NbW2CN2 in #38
functional: BLYP
N(E) within ~0.2 eV of EF: 0.344 states/eV per atom

RbSr2Ca3 in #123
functional: HSE06 hybrid DFT
N(E) within ~0.2 eV of EF: 0.946 states/eV per atom

W4S3Se5 in #156, -2.4% biaxial strain in the (0001) plane
functional: r2SCAN+D3(BJ)
lattice constant a: 3.169 Å
lattice constant c: 25.90 Å
ρ: 9.040 g/cm^3
avg. NN distance rNN: 2.453 Å
min. Se–1NN distance: 2.505 Å
maximum first-shell bond length around selenium: 2.512 Å

WNi4Cu in F-43m
functional: TM
ΔEf: 0.07 eV per atom